hexagonal intermetallic NiAuPd3In [#187]; WC (remark: doubtful: it includes the strain energy of another functional's geometry); formation energy: -0.1 eV/atom
tetragonal intermetallic Ba2AgTl4Al3 [#115]; DFT (PBEsol); formation energy: -0.2 eV/atom
KrF2 [Fm-3m]; PET-MAD-S 1.6 (machine-learned potential) (remark: doubtful: it includes the strain energy of another functional's geometry); formation energy: 0.7 eV/atom [experimental value: KrF2 (solid): formation enthalpy = 18.8 kJ/mol, or 0.0649 eV/atom (298 K)]
rhombohedral intermetallic CuAl [#166]; DFT (PBEsol); formation energy: -0.1 eV/atom [experimental value: CuAl (η2, C2/m): formation enthalpy = -39.9 kJ/mol, or -0.207 eV/atom]